Calculated properties

Formula	System	Functional	Remark	Result
lanthanum and phosphorus co-doped tetragonal-phase HfO2 (P42/nmc), at 9.38% and 9.38% of cation sites, respectively	stress-free, one quasi-random Hf26La3P3O64 cell	r²SCAN+rVV10	not checked against measurements; the tetragonal cell is distorted, and is tetragonal only on average	B_H 144 GPa; G_H 40 GPa
CHOH adsorbate on Ru(10-15)	-	RPBE//rev-vdW-DF2	the same calculation in rev-vdW-DF2 missed its lab check	ΔE_f (vs. CH4(g), H2O(g), H2(g)) 1.50 eV
reaction Mo(PhEt)2* + O* → Mo(cyclo[C(CHCH3)CHCHCHCHCH])(PhEt)* + OH* on Mo(111)	PhEt: ethylbenzene	harmonic transition-state theory on RPBE//rev-vdW-DF2	-	log10 of the reverse rate coefficient in s⁻¹ per surface site at 300 °C, for unit coverages of the reacting species -14.5
reaction of the HF2⁻ anion with Si(OH)3–OSi(OH)3 (model compound for SiO2) that cleaves the Si–O linkage in water	3 further explicit waters, etchant at 1 mol/L, associative path	ωB97M-V/SMD//B3LYP-D4	this method missed its lab check	ΔE_elec of the reactant complex vs. separated reactants -82.9 kJ mol⁻¹; electronic energy of the first saddle point (Si–F bond making with H transfer) relative to the separated-reactant asymptote -40.7 kJ mol⁻¹; electronic energy of formation of the first intermediate (adduct) from the isolated reactants -66.3 kJ mol⁻¹; ΔE(TS2, H transfer) relative to separated reactants -60.7 kJ mol⁻¹; E_elec rel. to isolated reactants (2nd intermediate, adduct) -60.2 kJ mol⁻¹; electronic energy of the third transition state (Si–O bond breaking) with respect to the separated reactants -49.3 kJ mol⁻¹
a-InGaZnO (In:Ga:Zn = 5:1:3)	O atom (neighbours Ga at 1.82 Å (which has 4 O), In at 2.18 Å (6 O), In at 2.21 Å (6 O); 2.76 Å from the defect) at an O vacancy (charge 0; the missing O was bonded to 2 In and 1 Zn; nearest metals In at 1.4 Å, In at 2.1 Å, Zn at 2.2 Å, In at 3.2 Å and Zn at 3.3 Å)	r²SCAN ΔSCF	not checked against measurements; a learned potential made the glass	XPS chemical shift ΔE_b of the O 1s level relative to its mean in the defect-free film 0.20 eV
amorphous InGaZnO4 (cooled at 270 K/ps)	O atom (bonded to 2 In and 1 Zn; 3.94 Å from the defect) at interstitial H (charge -1; as H on metal; nearest metals In at 1.8 Å, Zn at 2.1 Å, In at 2.8 Å, Ga at 3.1 Å and Zn at 3.3 Å)	r2SCAN	not checked against measurements; a learned potential made the glass; usually not the lowest form at this charge; includes a lasting rearrangement of the glass; without the cell's charged background, about 0.2 eV higher per unit of positive charge; with the core hole its sign may differ	initial-state contribution to the O 1s binding energy shift from the average over O atoms in the defect-free film -0.73 eV; initial-state oxygen 1s core-electron binding energy minus that of the same atom without the defect -0.06 eV
the gas-phase dissociation Al(NMe3) → Al + NMe3	-	CCSD(T)//ωB97X-D3(BJ)	not checked against measurements	energy required to break the bond at T = 0 K 0.66 eV
Σ53 (950)[001] symmetric tilt grain boundary in fcc Cu	-	RPBE	the same calculation in r2SCAN missed its lab check	grain boundary energy per unit area 0.806 J/m^2
gaseous SH(NMe2)⁻	doublet, in loosely held pieces, anion of: (dimethylamido)hydridosulfur	ωB97X-D3(BJ)	-	zero-point energy E_ZP 2.327 eV
amorphous In-Ga-Zn oxide (In:Ga:Zn = 2:1:1)	O atom (of those within 4 Å) whose 1s level changes most at interstitial H (charge -1)	LAK ΔSCF on r²SCAN geometries	not checked against measurements; a learned potential made the glass; without the cell's charged background, about 0.2 eV higher per unit of positive charge; some sites include a lasting rearrangement of the glass; most sites probably have a lower form	O 1s XPS binding-energy shift from the element's mean in the defect-free film (27-site average) -0.37 eV; O 1s chemical shift with respect to the average O 1s binding energy in the defect-free film, lowest of 27 sites -0.98 eV; O 1s BE shift vs. the defect-free film's O mean (highest of 27 sites) 0.54 eV; ΔE_B(O 1s) relative to the O average in the defect-free film (mean of the 3 sites coordinated to 2 In, 1 Ga and 1 Zn) 0.09 eV; average O 1s BE shift for the 5 sites with 2 In and 1 Zn nearest neighbors (vs. the O mean in the defect-free film) -0.69 eV; average O 1s BE shift for the 3 sites with 2 In and 2 Zn nearest neighbors (vs. the O mean in the defect-free film) -0.72 eV
surface reaction C2H4(a) → CH2CH(a) + H(a) on the Si termination of hexagonal MoSi2(10-11)	-	rev-vdW-DF2	this method missed its lab check	forward activation barrier from the adsorbed reactant 0.75 eV; E_a,app (from the gas-phase reactant) -0.69 eV
single Si vacancy at the Si-terminated (10-11) surface of C40 TaSi2	top atoms shifted to the lowest form found in the cut's own cell	PBEsol	not checked against measurements; its lowest form is 2 × Si vacancy plus Si adatom	E_f,eff (300 °C, stoichiometric bulk reference) 0.42 eV
hexafluorobutadiene adsorbed on bare α-Al2O3(0001)	coverage 0.73 per nm², intact	ωB97M-V//r²SCAN+rVV10	not checked against measurements	binding energy to the surface (negative if bound) -1.47 eV
Si0.5Ge0.5(100)-(2×1), with one H on each dimer atom	etch step (*Ge)(*GeH)(*Si)Si(OH) + H2O(g) + H2O(g) → (*GeH)(*Si)Si(OH)2 + *GeH + H2O(g) (H2O breaking the Si-Ge back bond, with a second H2O as the proton's relay), at the Si that starts bonded to O at 1.66, Si at 2.36, Ge at 2.40 and Ge at 2.47 Å, whose 2.40 Å bond breaks, 1.22 nm² cell	HSE06-D3(BJ)//r²SCAN+rVV10	its k-points omit Γ, so the gap may be too wide; one random arrangement of the alloy	E_LUMO of the reacted slab (E_vac = 0, any gas product removed) -3.05 eV
W at the Rh Σ11 (113) symmetric tilt GB with [1-10] tilt axis (fcc)	one solute atom per 0.84 nm²	RPBE	only its sign in r2SCAN was checked against measurements	ΔW_sep per solute atom (Rice-Wang), solute at the most stable site of either fracture surface, negative for embrittlement -0.08 eV
regular Ga-O bond near the interface of amorphous Al2O3 on β-Ga2O3(-201)	1.8 Å into the β-Ga2O3 from interface 1, total charge 0, reaction: Ga-O + H2 → Ga-H + H-O	HISS	one path at one site in one model; not checked against measurements	apparent activation energy relative to the separated neutral site and gas-phase H2 3.35 eV